First-principles data

non-crystalline SiO2 with 4.1 surface OH groups per square nanometer, reaction OH* + Hhfac → hfac* + H2O (Hhfac = hexafluoroacetylacetone (enol)), 1.45 nm² cell, gas at 10 Pa
functional: transition-state theory on ωB97M-V//r²SCAN+rVV10
remark: not checked against measurements; one patch of a glass that a learned potential made; the slab has a lower form
Arrhenius activation energy for desorption of the gaseous product at 250 °C: 0.23 eV
lg(k_des/s⁻¹) for gaseous product desorption, T = 250 °C: 12.6